With r2SCAN+rVV10, we obtain for the reaction 1/2 F2(g) → F(surface) on Al(100) surface carrying 6.3 adsorbed fluorine atoms per nm², with no termination before adsorption (1.27 nm² cell) (remark: this method missed its lab check; a rebuilt layer, which a real surface needn't reach) an integral reaction energy at this coverage, averaged from zero coverage of -4.76 eV and an incremental reaction energy, averaged from 3.1 per nm² up to this coverage of -4.89 eV.

Calculations on the reaction HF(g) → HF(surface, split or whole) on initially unpassivated, dimerized germanium (100) in the buckled p(2×2) structure, after taking up 0.8 HF per nm² by adsorption (1.28 nm² cell) with RPBE//r2SCAN+rVV10 (remark: r2SCAN+rVV10 missed its lab check on metals) yield an integral reaction energy at this coverage, averaged from zero coverage of -1.06 eV.

With HSE06//r2SCAN+rVV10, we obtain for the reaction H(surface) + HBr(g) → Br(surface) + H2(g) on Si0.5Ge0.5(100)-(2×1), with one H on each dimer atom, after replacing 6.5 H per nm² by Br (1.23 nm² cell) (remark: r2SCAN+rVV10 missed its lab check on metals; one random arrangement of the alloy) an integral reaction energy at this coverage, averaged from zero coverage of -0.59 eV and an incremental reaction energy, averaged from 4.9 per nm² up to this coverage of -0.44 eV.

Calculations on the reaction HF(g) → HF(surface, split or whole) on Si(111):H with one H on every top-layer Si atom, after uptake of 2.6 HF per nm² (1.15 nm² cell) with RPBE//r2SCAN+rVV10 (remark: r2SCAN+rVV10 missed its lab check on metals; a rebuilt layer, which a real surface needn't reach) yield an integral reaction energy at this coverage, averaged from zero coverage of -0.76 eV and an incremental reaction energy, averaged from 1.7 per nm² up to this coverage of -1.22 eV.

With RPBE//r2SCAN+rVV10, we obtain for the reaction NH2(surface) + 1/2 Cl2(g) → Cl(surface) + 1/2 N2(g) + H2(g) on rearranged model of NH2- and NH-bearing amorphous Si3N4 with Cl replacing NH2 at an areal density of 0.9 nm⁻² (1.16 nm² cell) (remark: not checked against measurements; its edge-sharing tetrahedra may be unusually reactive; one patch of a glass that a learned potential made) an integral reaction energy at this coverage, averaged from zero coverage of -0.70 eV.

With HSE06//r2SCAN+rVV10, we obtain for the reaction O(surface) + F2(g) → 2 F(surface) + 1/2 O2(g) on initially bare anatase TiO2(101), after replacing 1.7 O per nm² by 2 F each (1.16 nm² cell) (remark: not checked against measurements) an integral reaction energy at this coverage, averaged from zero coverage of -4.54 eV.

Calculations on the reaction O(surface) + 2 HBr(g) → 2 Br(surface) + H2O(g) on restructured clean m-HfO2(001) after substituting 2 Br for each of 2.8 O atoms per nm² (1.05 nm² cell) with rev-vdW-DF2//r2SCAN+rVV10 (remark: not checked against measurements; a rebuilt layer, which a real surface needn't reach) yield an integral reaction energy at this coverage, averaged from zero coverage of -1.66 eV and an incremental reaction energy, averaged from 0.9 per nm² up to this coverage of -1.11 eV.

With HSE06//r2SCAN+rVV10, we obtain for the reaction O(surface) + F2(g) → 2 F(surface) + 1/2 O2(g) on fluorinated wurtzite ZnO(0001) (5.6 bridging F/nm²) after substitution of 1.8 O/nm² by 2 F each (1.08 nm² cell) (remark: not checked against measurements; a rebuilt layer, which a real surface needn't reach; the polar slab has an unscreened field) an integral reaction energy at this coverage, averaged from zero coverage of -4.81 eV.

Calculations on the reaction H2S(g) → S(surface) + H2(g) on initially bare NiAl(110), after adsorbing 8.7 S per nm² (0.92 nm² cell) with RPBE//r2SCAN+rVV10 (remark: r2SCAN+rVV10 missed its lab check; a rebuilt layer, which a real surface needn't reach) yield an integral reaction energy at this coverage, averaged from zero coverage of -0.85 eV.

With HSE06//r2SCAN+rVV10, we obtain for the reaction HF(g) → HF(surface, split or whole) on HF-adsorbed β-Ga2O3(010) (rearranged, initially clean, 2.9 molecules/nm²) (1.37 nm² cell) (remark: not checked against measurements; a rebuilt layer, which a real surface needn't reach) an integral reaction energy at this coverage, averaged from zero coverage of -2.00 eV and an incremental reaction energy, averaged from 0.7 per nm² up to this coverage of -1.92 eV.

Calculations on the reaction HCl(g) → HCl(surface, split or whole) on HCl-adsorbed AlN(10-10) (surface density 6.5 HCl nm⁻², no preadsorbed species) (0.93 nm² cell) with (RPA+rSE)@PBEsol//r2SCAN+rVV10 (remark: not checked against measurements) yield an integral reaction energy at this coverage, averaged from zero coverage of -3.09 eV.

With rev-vdW-DF2//r2SCAN+rVV10, we obtain for the reaction O(surface) + F2(g) → 2 F(surface) + 1/2 O2(g) on InGaZnO4 (amorphous, initially bare) after 2-for-1 substitution of F for O at 0.9 O sites per square nanometer (1.16 nm² cell) (remark: not checked against measurements; one patch of a glass that a learned potential made) an integral reaction energy at this coverage, averaged from zero coverage of -4.74 eV.

With RPBE//r2SCAN+rVV10, we obtain for the reaction HCl(g) → Cl(surface) + 1/2 H2(g) on Cu(111) surface carrying 4.6 adsorbed chlorine atoms per nm², with no termination before adsorption (0.66 nm² cell) (remark: r2SCAN+rVV10 missed its lab check) an integral reaction energy at this coverage, averaged from zero coverage of -0.58 eV.

Calculations on the reaction O(surface) + F2(g) → 2 F(surface) + 1/2 O2(g) on initially clean bixbyite In2O3(111) with 5.1 O atoms per nm² each replaced by 2 F (1.78 nm² cell) with RPBE//r2SCAN+rVV10 (remark: not checked against measurements; a rebuilt layer, which a real surface needn't reach) yield an integral reaction energy at this coverage, averaged from zero coverage of -4.13 eV.

With HSE06//r2SCAN+rVV10, we obtain for the reaction O(surface) + 2 HF(g) → 2 F(surface) + H2O(g) on initially bare ZrO2(-111) (monoclinic phase), 6.8 O/nm² exchanged, 2 F in for every O out (1.33 nm² cell) (remark: not checked against measurements) an integral reaction energy at this coverage, averaged from zero coverage of -1.63 eV and an incremental reaction energy, averaged from 5.3 per nm² up to this coverage of -1.07 eV.